Calculated properties

According to ωB97M-V/C-PCM//B3LYP-D4, the hydrolysis of the Si-H bond of SiH₂(GeH₃)-H (a cluster model of SiGe) by water assisted by H₃PO₄ in aqueous solution (3 more waters included explicitly, 1 mol dm⁻³ etchant, proceeds directly with no adduct) (remark: this method missed its lab check) has a Gibbs free energy barrier at 25 °C (largest rise from the reactants or any preceding minimum) of 146.8 kJ/mol and a log10 of the reaction rate per bond in 1/s from the Eyring equation at 25 °C with 1 M etchant of -12.9.
At the r2SCAN-D4/SMD//B3LYP-D4 level, the aqueous cleavage of the Si-N bond of Si(NH2)3-NH2 (a cluster model of silicon nitride) by HF (1 further explicit water, etchant at 1 mol/L, associative path) (remark: this method missed its lab check; ωB97M-V's Si-N barriers are far below those from measured etch rates) shows a Gibbs free energy barrier at 25 °C (largest rise from the reactants or any preceding minimum) of 18.4 kJ/mol and a log10 of the reaction rate per bond in 1/s from the Eyring equation at 25 °C with 1 M etchant of 9.6.
According to ωB97M-V/SMD//B3LYP-D4, the aqueous cleavage of the Si-O bond of Si(OSiH3)(OH)2-OSiH3 (a cluster model of SiO2) by water (2 further explicit waters, in pure water, an alternative to the lowest path found, associative path) (remark: this method missed its lab check) has a Gibbs free energy barrier at 25 °C (largest rise from the reactants or any preceding minimum) of 94.7 kJ/mol.
At the r2SCAN-D4/SMD//B3LYP-D4 level, Si–Br bond cleavage in SiH₃-Br by HF in aqueous solution (3 added explicit waters, c(etchant) = 1 mol/L, along the associative path) (remark: this method missed its lab check) shows a Gibbs free energy barrier at 25 °C (largest rise from the reactants or any preceding minimum) of 21.6 kJ/mol and a log10 of the reaction rate per bond in 1/s from the Eyring equation at 25 °C with 1 M etchant of 9.0.
At the r2SCAN-D4/SMD//B3LYP-D4 level, the aqueous oxidation of the Si-Si bond of Si(OH)3-SiH2PH2 (a cluster model of phosphorus-doped silicon) by HO2⁻ (3 further explicit waters, etchant at 1 mol/L, multistep oxidation) (remark: this method missed its lab check) shows a Gibbs free energy barrier at 25 °C (largest rise from the reactants or any preceding minimum) of 40.6 kJ/mol and a log10 of the reaction rate per bond in 1/s from the Eyring equation at 25 °C with 1 M etchant of 5.7.
At the ωB97M-V/SMD//B3LYP-D4 level, the B–O bond-breaking reaction between the borosilicate glass model cluster [BF₃-OSiH₃]⁻ and OH⁻ in aqueous medium (3 more waters included explicitly, 1 mol dm⁻³ etchant, proceeds directly with no adduct) (remark: this method missed its lab check; continuum solvation is poor at so high a charge) shows a Gibbs free energy barrier at 25 °C (largest rise from the reactants or any preceding minimum) of 190.5 kJ/mol, a log10 of the reaction rate per bond in 1/s from the Eyring equation at 25 °C with 1 M etchant of -20.6 and a log_10 of the per-bond second-order Eyring rate constant (M⁻¹ s⁻¹) at 25 °C in the dilute limit of -20.6.
According to PBE0-D3(BJ)/SMD//B3LYP-D4, the reaction of the OH⁻ anion with In(OH)₂(H₂O)–AsH₂ (model compound for InAs) that cleaves the In–As linkage in water (extra explicit H2O: 2, etchant: 1 mol/L, reaction type: hydrolysis) (remark: this method missed its lab check; the metal has fewer neighbors than in many solids, so may react far more easily than its film; the metal may hold too few waters; ωB97M-V's barriers on metals are below measured ones) has a Gibbs free energy barrier at 25 °C (largest rise from the reactants or any preceding minimum) of 117.7 kJ/mol and a log10 of the reaction rate per bond in 1/s from the Eyring equation at 25 °C with 1 M etchant of -7.8.
According to ωB97M-V/SMD//B3LYP-D4, Sn-O bond breaking by acid hydrolysis (H₃O⁺, aqueous) in the Sn(OH)₃-OSn(OH)₃ cluster model of SnO₂ (extra explicit H2O: 2, etchant: 1 mol/L, reaction type: hydrolysis) (remark: this method missed its lab check; rough, as its top isn't a saddle; the metal has fewer neighbors than in many solids, so may react far more easily than its film; the metal may hold too few waters; ωB97M-V's barriers on metals are below measured ones; forms with a further bridge, which can be much lower, were left out) has a Gibbs free energy barrier at 25 °C (largest rise from the reactants or any preceding minimum) of 48.8 kJ/mol and a log10 of the reaction rate per bond in 1/s from the Eyring equation at 25 °C with 1 M etchant of 4.2.